Calculated properties

Q: What does AMSET (r²SCAN's bands fitted to HSE06's, with spin-orbit coupling) give for wurtzite-stannite copper magnesium tin sulfide (temperature: 300, bands: hse06, carriers: holes, doping: 19)?
A: The AMSET-predicted Seebeck coefficient α at n_h = 10¹⁹ cm⁻³ and T = 300 K is 373 uV/K, the maximum p-type power factor at 300 K from AMSET is 28.1 μW/(cm K²) and the peak p-type ZT at 300 K with an assumed lattice thermal conductivity is 0.43.